DFT results

Calculations on AlP (Pm-3n) with DFT (r2SCAN) yield a volume of 25.3 Å³ per atom.

With DFT (r2SCAN), we obtain for Ba₂CePdO₆ (Fm3̄m) a net magnetic moment of 0.00 μB per atom.

Calculations on CaCo₃O₄ (Pnma) with r2SCAN+U yield a formation energy of -1.69 eV per atom.

With DFT (r2SCAN), we obtain for LiNdS2 (C2/m) a volume of 22.5 Å³ per atom.

Calculations on GdMg₄ (R3̄m) with DFT-PBE yield a bulk modulus of 36 GPa.

Calculations on Al₈V₅O₂₀(PO₄)₃ (P1) with r2SCAN+U yield a net magnetic moment of 0.00 μB per atom.

Calculations on BiMnO₂Br (P4mm) with r2SCAN+rVV10 yield a formation energy of -1.52 eV per atom.

With DFT (r2SCAN), we obtain for NbIrGa (F4̄3m) a theoretical band gap of 0.00 eV.